PET-MAD-S 1.6 (machine-learned potential) gives Cs2RbAsF6 (#225) a formation energy of -2.70 eV/atom.
BEEF-vdW gives Rh3Co5 (#25) (remark: doubtful: it includes the strain energy of another functional's geometry) a formation energy of 0.07 eV/atom.